Calculated properties

PbGe<sub>11</sub>O<sub>16</sub> in C222, No. 21 by MACE-MPA-0 (machine-learned potential) -> energy of mixing from Pb3O4 and Ge3O4 in the P42/mbc structure 79.19 meV/atom